DFT results

Compound & Symmetry & Case & Theory & Remark & Result \\
\hline
ordered CdS$_{0.25}$Te$_{0.75}$ & P-4m2 & neutral S$_{\mathrm{Te}}$ (site 1 of 2), 32-atom supercell, referenced to the pure elements & r2SCAN meta-GGA & - & defect formation energy -0.37 eV \\
Al$_4$AuPd(101) surface & P4/mmm & 3.4 Å thick layer & TM & - & calculated energy band gap 0.00 eV \\
Ni$_5$Pt$_3$(11-20) surface & R3m & 6.6 Å thick layer & r2SCAN meta-GGA & - & net spin moment 0.69 μB per atom \\
Rh$_2$CaGe$_2$(100) surface & I4/mmm & 6.2 Å thick layer & PBEsol+DMFT & - & maximum PM-phase persistent d-shell moment 0.059 μB; largest unscreened (instantaneous) d-shell local moment 1.158 μB; quasiparticle mass renormalisation 1.061 \\
CaMnFeGe2 & I-4m2 & (100) surface, 3.9 Å film & HSE12s & - & DOS within ~0.2 eV of E$_F$ 0.333 states/eV per atom; spin polarisation near the Fermi level 2.89 %; max. atomic spin moment m$_s$ 4.098 μB \\
Al$_2$Pt$_2$CoTi & Pm & - & EAM (force field) & doubtful: it relaxed to a cell whose proportions differ from the given one's by over 8% & mean atomic volume 14.9 Å³ per atom \\
post-perovskite magnesium metagermanate(110) surface & - & 10.8 Å thick layer & DFT-LDA & - & ionisation energy 6.42 eV \\
ordered Sn$_{0.4}$Ge$_{0.6}$Se$_{0.4}$Te$_{0.6}$ & R3m & neutral V$_{\mathrm{Ge}}$ (site 3 of 3), 40-atom supercell, referenced to the pure elements & DFT-LDA & doubtful: it includes the strain energy of another functional's geometry & defect formation energy 0.52 eV \\
Sn2Sb3O10 & C2/m & - & r2SCAN meta-GGA & doubtful: the average over energy may be far from the value at the Fermi level itself, and can even change the other way & DOS within ~0.4 eV of E$_F$ 0.185 states/eV per atom \\
C15 Ni$_2$Sc & - & Hf$_{\mathrm{Sc}}$, substituted fraction x = 1/8 & revTPSS & doubtful: the average over energy may be far from the value at the Fermi level itself, and can even change the other way & DOS within ~0.4 eV of E$_F$ 0.785 states/eV per atom \\
La2SnI2 & R-3m & Y substituting for La, 1 in 14 & optPBE-vdW & doubtful: it includes the strain energy of another functional's geometry & substitutional energy 0.28 eV \\
Zn$_3$SbI$_3$ & Pm & neutral Zn$_{\mathrm{i}}$, periodic cell with 28 atoms & HSE06 hybrid DFT & - & calculated width of the largest electronic gap close to E$_F$ 2.074 eV; calculated E$_{gap}$ (HOMO-LUMO) 2.074 eV \\
ordered Ta$_2$W$_{0.5}$Mo$_{0.5}$(110) surface & P4/mmm & 6.8 Å thick layer & DFT-LDA & - & DOS within ~0.2 eV of E$_F$ 1.090 states/eV per atom \\
SnAu$_2$Sr$_2$ & C2/m & - & r2SCAN meta-GGA & - & DOS within ~0.4 eV of E$_F$ 0.292 states/eV per atom \\
La5Pb3Sb & P63/mcm & Sn substituting for Pb, 8.33% Sn & r2SCAN meta-GGA & - & unit-cell parameter a 9.845 Å; lattice parameter c 7.336 Å; mean dopant–neighbour distance over the 13 closest atoms 3.777 Å; atomic volume change ΔΩ/Ω$_0$ -0.219 % \\
ZnTi$_2$N MAX phase & - & - & DFT-LDA & - & DOS within ~0.4 eV of E$_F$ 0.569 states/eV per atom \\